Computed values

Compound & Space group & Method & Electron effective mass m* [m₀] \\
\hline
monoclinic VP$_2$O$_6$ & C2/c & r2SCAN+U & 0.54 \\
orthorhombic SO$_2$Cl$_2$ & Fdd2 & r2SCAN+rVV10 & 1.80 \\
monoclinic C$_4$H$_{10}$SeSn & P2$_1$/c & r2SCAN+rVV10 & 1.60 \\
tetragonal CuZn$_2$SbSe$_4$ & I$\bar{4}$2m & r2SCAN+rVV10 & 0.69 \\
trigonal BaTiTeO$_6$ & P312 & r2SCAN & 0.96 \\
tetragonal Ba$_2$Sr$_2$Sb$_2$S & I4/mmm & r2SCAN+rVV10 & 0.31 \\
monoclinic Sn$_2$OF$_2$ & C2/m & r2SCAN+rVV10 & 1.30 \\
cubic K$_2$LiCuF$_6$ & Fm$\bar{3}$m & r2SCAN & 7.90 \\